Crystal  Space group  Case  Method  Result
tetragonal Ca₂IrInN  #123  Rh substituting for Ir, sublattice concentration 1/6  PBEsol+DMFT  largest local d moment surviving at long times in the paramagnet 0.043 Bohr magnetons; largest instantaneous d-electron local moment 1.123 Bohr magnetons
V2WB6  P6/mmm  -  OFR2  electronic DOS in a window of about ±0.4 eV centered on the Fermi energy 0.442 states/eV per atom
rubidium hafnium chloride  -  slab cut parallel to the (10-11) plane, t_film ≈ 12 Å, surface ∥ parent {111}_cubic, outermost Rb → Cs  HSE12  electron affinity (EA) 1.9 eV
tetragonal magnesium boron nitride  #123  Ca substituting for Mg (5-fold site), sublattice concentration 1/24  DFT-HSE06  computed widest band gap in the vicinity of the Fermi level 1.423 eV; computed energy of the lowest unoccupied state relative to the highest occupied state 1.423 eV